Computed values

Compound	Theory	Remark	ΦBn [eV]	ΦBp [eV]
lanthanum monoselenide (100) contact on LaOS(201), fit 3	r2SCAN+rVV10 with HSE06 band edges	this method failed a lab check: a barrier's change between two metals on one substrate	0.426	2.09
ruthenium aluminide (110) contact on gadolinium oxide (110)	r2SCAN+rVV10 with HSE06 band edges	this method failed a lab check: a barrier's change between two metals on one substrate; 4f levels left out	1.95	3.44
Pd2Ge(10-10) contact on triclinic HZO(101) [baddeleyite (-101)]	r2SCAN+rVV10 with HSE06 band edges	this method failed a lab check: a barrier's change between two metals on one substrate	1.71	3.66
erbium(10-10) contact on aluminum nitride (11-20), fit 4	r2SCAN+rVV10 with HSE06 band edges	this method failed a lab check: a barrier's change between two metals on one substrate; 4f levels left out	2.31	3.34